We ran PBEsol on r2SCAN geometries on Ir on Ti's site in TiAlN2 (I41/amd) (an ordered alloy) (remark: not checked against measurements) and found that its Ir impurity formation energy, referenced to bulk Ir and bulk Ti is 5.61 eV.

When Zn_i in amorphous SrTiO3 (charge 0, mean over cells' lowest sites) is calculated with PBEsol on r2SCAN geometries (remark: not checked against measurements; a learned potential made the glass), the formation energy in the Zn-rich limit (bulk Zn reference) is 1.57 eV and the solution energy (atomic Zn reference) is -0.01 eV.